Calculated properties

[r2SCAN meta-GGA] ZnNi3O4(100) slab (Pm-3m, cubic): surface energy γ = 1.05 J/m2
[r2SCAN+rVV10] Zn2In2S5(11-20) slab (R3m, rhombohedral): surface energy γ = 0.56 J/m2
[r2SCAN meta-GGA] rock-salt silver(I) iodide(311) slab (remark: perhaps lowered by a distortion): surface energy γ = 0.10 J/m2
[r2SCAN meta-GGA] ordered Nb3Mn3ZnGe0.5Si1.5(10-10) slab (P-6, hexagonal): surface energy γ = 2.15 J/m2